First-principles data

[PBE] ordered W₀.₅Mo₀.₅O₃ (Pmma): longest distance from W to its first shell of neighbours = 1.913 Å